DFT results

Compound, Symmetry, Method, Remark, Result
Pd5 Se1, #65, r2SCAN meta-GGA, -, formation energy -0.05 eV per atom
Rb2KRhH6, Fm-3m, r2SCAN meta-GGA, -, average QTAIM charge of Rb 0.79 e; average QTAIM charge of K 0.80 e; average QTAIM charge of Rh 0.20 e; average QTAIM charge of H -0.43 e
Cu3 Ga3 Pd1, #176, r2SCAN meta-GGA, -, worst-axis resistivity scaling figure of merit ρ0 × λ 14.5 ×10⁻¹⁶ Ω m²
C5H8CuO5, #14, r2SCAN+rVV10, -, 46 component of the elastic stiffness tensor in Voigt notation -9.5 GPa
WNiPt2, I4/mmm, r2SCAN meta-GGA, -, Pt–Pt nearest-neighbor distance 2.69 angstrom; shortest W–Ni bond length 2.69 angstrom
Au5 Eu1, #191, r2SCAN meta-GGA, "metallic, and in good metals electrons carry most of the heat", Pugh's ratio B/G 3.92; longitudinal wave velocity 3.12 km/s; S-wave velocity VS 1.36 km/s; Debye-averaged speed of sound 1.54 km/s; Debye temperature 166 K; κ_min 0.43 W/m·K
Bi1 Ga1 Pt2, #11, r2SCAN meta-GGA, -, average QTAIM charge of Pt -0.74 e; average QTAIM charge of Ga 0.82 e; average QTAIM charge of Bi 0.67 e
Sb1 Zr5, #65, r2SCAN meta-GGA, -, worst-axis resistivity scaling figure of merit ρ0 × λ 19.9 ×10⁻¹⁶ Ω m²
alpha-KAlH4, -, r2SCAN meta-GGA, -, hole effective mass along the a axis 1.9 m_0; mh* along c 2.0 m_0; hole mass along the b-axis 2.5 m_0
BaLa2(Te3O8)(TeO3)2, C2/c, r2SCAN meta-GGA, -, energy above the ground-state hull 0.0 meV atom⁻¹; cohesive energy Ec 4.79 eV per atom; ρ 5.77 g/cm³; formation energy per atom including spin-orbit coupling -2.003 eV per atom
Ag3 Al4 Ba2 Ga1, #115, r2SCAN meta-GGA, -, Im ε_inter at ħω = 3 eV 9.8; Im ε_inter at ħω = 5 eV 5.5
Ti2PdN, Cmcm, r2SCAN meta-GGA, -, mean imaginary part of the interband dielectric function from 800 to 2500 nm 37
TiSnF6, Fm-3m, r2SCAN meta-GGA, -, electron density-of-states effective mass 26 m_0; effective density of states at the conduction band edge at 300 K 3.3e+21 cm^-3; energy offset of the second conduction band from the first 0.00 eV; hole eff. mass 0.74 m_0; hole DOS effective mass 1.8 m_0; effective density of states in the valence band at 300 K 6.2e+19 cm^-3
C3 Ca3 N3 Rh1, #176, r2SCAN meta-GGA, -, zz component of the C electric-field-gradient tensor in its principal axis system -5.10 ×10²¹ V/m²; ηQ(C) 0.25; zz component of the N electric-field-gradient tensor in its principal axis system -3.74 ×10²¹ V/m²; ηQ(N) 0.72; modulus of the nitrogen nuclear quadrupole coupling e²Qq/h 1.85 MHz; position of the highest-frequency peak in the nitrogen NQR spectrum 1.72 MHz
H4 Nb1 Sc1, #123, r2SCAN meta-GGA, -, calculated VBM–CBM gap 0.00 eV
Cr3 Mn3 Te8, #166, r2SCAN+rVV10, -, partial DOS of Mn 3d states at EF per eV and Mn atom 0.13; partial DOS of Cr 3d states at EF per eV and Cr atom 0.082; partial DOS of Te 5s states at EF per eV and Te atom 0.007; partial DOS of Te 5p states at EF per eV and Te atom 0.26